Compound	Space group	Theory	Lightness (L*)	CIELAB a*	CIELAB b*	C*$_{ab}$
cubic BaSrAgGe	No. 216	r²SCAN	74	0.00	-14	14
Sr2Au3InGe4	P-4m2	r²SCAN	77	-1	2	2